First-principles data

Rb substituting for Ba in K2BaBiH (space group P2/m) (1 in 6) was studied in DFT-HSE06, where its theoretical largest gap near E_F equals 1.148 eV and its theoretical E_LUMO − E_HOMO equals 0.000 eV.

In7N2P3As2 (space group Cm) was studied in DFT-HSE06, where its theoretical largest gap near E_F equals 0.377 eV and its theoretical E_LUMO − E_HOMO equals 0.377 eV.